First-principles data

Within r²SCAN, the (101̄0) surface plane of ThPtIn (space group P6̄2m, No. 189) (6.5 Å thick) is found to have a work function φ of 3.1 eV.
The (101̄0) surface plane of alpha-copper gallium oxide (6.0 Å thick) was studied in HSE06 (remark: doubtful: it includes the strain energy of another functional's geometry), where its γ_surf equals 2.0 J/m2.
Within HSE06, the (112̄0) surface plane of Na₂Li₂CaBi₂ (space group R3̄m, No. 166) (9.9 Å thick) is found to have an electron affinity χ of 2.9 eV.
Within HSE06, the (110) surface plane of Ti₃Ni₅ (space group P4/mmm, No. 123) (10.8 Å thick) is found to have a density of states within about 0.2 eV of the Fermi energy of 0.421 states/eV per atom.
Within PBEsol, ScTiO (space group P4/nmm) (remark: without LO-TO splitting) is found to have a highest phonon wavenumber at q = 0 (without LO–TO splitting) of 453 cm^-1.
Within PET-OMat-S (machine-learned potential), a neutral Co vacancy (11-fold site) in Ti3Co2Pd2As4 (space group Pm) (33-atom cell, from the pure elements) is found to have a defect formation enthalpy ΔHf of 1.0 eV.
Zr substituting for La (4-fold site) in La5Ru2Sn (space group Fmmm) (1 in 20) was studied in HSE06, where its density of states within about 0.4 eV of the Fermi energy equals 0.764 states/eV per atom.
The (101̄0) surface plane of Ba₂CuZn (space group P6₃/mmc, No. 194) (7.7 Å thick) was studied in HSE06 (remark: doubtful: it includes the strain energy of another functional's geometry), where its γ_surf equals 0.5 J/m2.
Within r²SCAN, Pb₇S₂Se₃Te₂ (space group P1̄, No. 2) is found to have a length of lattice vector a of 4.396 Å, a lattice parameter b of 7.633 Å and a cell length c of 13.19 Å.
Within SCAN+rVV10, an ultrathin sheet of WSnS₄ (space group C2/m, No. 12) (N = 4 layers) is found to have a density of states within about 0.2 eV of the Fermi energy of 0.262 states/eV per atom.
Within HSE06, an Ir-on-Fe substitution (site 1 of 2) in h-iron(II,III) oxide (space group Cmcm, No. 63) (1/18 substitution) (remark: not the ground state; doubtful: the cells may differ in a second way, such as a distortion that only some of them made, so their differences needn't come from the stated change) is found to have a total spin magnetic moment of the cell of 77 μB and a maximum atom-resolved spin moment of 4.121 μB.
Within PBEsol, a Ti-on-Al substitution (site 2 of 2) in In₃AlAs₄ (space group Cm, No. 8) (1/6 substitution) (remark: doubtful: the moment doesn't fit the electron count, so bands are partly filled on this k-mesh) is found to have a total spin magnetic moment of the cell of 0.778 μB and a maximum atom-resolved spin moment of 0.611 μB.